First-principles data

Crystal, Symmetry, System, Method, Remark, Result, lab value
trigonal Mn2FePd9, P-3m1, -, DFT (PBEsol), -, mean atomic volume 14 A^3/atom, -
W2NbS5Te, P3m1, -, DFT-LDA, -, mean atomic volume 18 A^3/atom, -
triclinic Ag2Zn2AlGaSe6, P1, -1.5% uniaxial deformation along [010], MACE-MPA-0 (machine-learned potential), -, E_strain 0.917 meV atom⁻¹; tension-positive uniaxial stress -0.775 GPa, -
C3H6N8, P-1, +1% biaxial strain in the (001) plane, rVV10, -, E_strain 0.251 meV atom⁻¹; avg. in-plane stress (+ = tension) 0.447 GPa, -
rhombohedral Al5P4Sb, R3m, +1.5% uniaxial deformation along [0001], HSE03, -, calculated lowest direct bandgap 1.303 eV, -
trigonal WMo2S2Se2Te2, P3m1, biaxially strained by -1% in the (0001) plane, rVV10, -, mean atomic volume 22 A^3/atom, -
monoclinic In3GaTeS3, Pm, biaxially strained by -0.5% in the (001) plane, r2SCAN meta-GGA, -, calculated lowest direct bandgap 1.580 eV, -
trigonal MgCdS2, P3m1, in the MgZnS2 lattice, DFT-LDA, -, CBM effective mass 0.20 m0, -
trigonal Cu2Ag7, P-31m, P = 12 GPa, r2SCAN meta-GGA, -, cell parameter a 4.791 Å; lattice parameter c 6.690 Å; volumetric mass density 11.02 g/cm3; mean nearest-neighbour (NN) spacing 2.693 Å; shortest Ag–neighbor distance in the first coordination shell 2.691 Å; largest Ag–ligand distance in the first coordination shell 2.847 Å, -
cubic LiNbRhTl, F-43m, -, DFT (PBEsol), doubtful, static dielectric constant 41, -
tetragonal Hf5MoCo4, P4/mmm, -, r2SCAN meta-GGA, -, cell parameter a 3.196 Å; lattice parameter c 16.03 Å; volumetric mass density 12.41 g/cm3; mean nearest-neighbour (NN) spacing 2.757 Å; shortest Hf–neighbor distance in the first coordination shell 2.729 Å; largest Hf–ligand distance in the first coordination shell 3.366 Å, -
orthorhombic Na2CuSbS4, Amm2, biaxially strained by -1.5% in the (001) plane, r2SCAN meta-GGA, -, avg. in-plane stress (+ = tension) -0.686 GPa, -
VWMoMn, P42/mmc, +1% uniaxial strain along [001], MACE-MPA-0 (machine-learned potential), -, E_strain 1.503 meV atom⁻¹; tension-positive uniaxial stress 3.352 GPa, -
C8H6CrSe4, P-1, -, r2SCAN+rVV10, -, enthalpy of formation 0.4 eV atom⁻¹, -
tetragonal Ti4CoPd, P4/mmm, -, DFT (PBEsol), -, magnetic moment 0.1 μ_B/atom, -
chalcopyrite CuBSe2, I-42d, P = 12 GPa, DFT (PBEsol), -, hole effective mass (harmonic mean over directions) 0.325 m0, -
HgZn4Se2Te3, R3m, -, Stillinger-Weber (force field), -, mean atomic volume 27 A^3/atom, -
orthorhombic Y2ScGaN4, Cmmm, in the Y2ScInN4 lattice, DFT (PBEsol), -, mean nearest-neighbour (NN) spacing 2.269 Å; average distance from the Ga site to its 6 nearest neighbors 2.373 Å, -
RhPt2AlGa, Cmmm, "+2.4% biaxial strain in the (100) plane, other dimensions held", r2SCAN meta-GGA, -, mean nearest-neighbour (NN) spacing 2.589 Å; shortest Al–neighbor distance in the first coordination shell 2.579 Å; largest Al–ligand distance in the first coordination shell 2.626 Å, -
BaNi2Si, P63/mmc, -, r2SCAN meta-GGA, without LO-TO splitting, highest phonon wavenumber at q = 0 (without LO–TO splitting) 357 cm^-1, -
cubic Mn4Co8ZnIn3, Pm-3m, "+1% (110) biaxial strain, out-of-plane dimension fixed", PET-OMat-S (machine-learned potential), -, E_strain 2.478 meV atom⁻¹; avg. in-plane stress (+ = tension) 3.054 GPa, -
Mg2SnSiAs4, I-4, "+2% biaxial strain in the (100) plane, other dimensions held", r2SCAN meta-GGA, -, CBM effective mass 0.11 m0, -
alpha-Bi2O3, P21/c, -, HSE06 hybrid DFT, -, calculated bandgap energy 3.3 eV, "band gap 2.85 eV (α, monoclinic)"
MgLaNO, Pca21, -, SevenNet-0 (machine-learned potential), -, bulk elastic modulus 79 GPa, -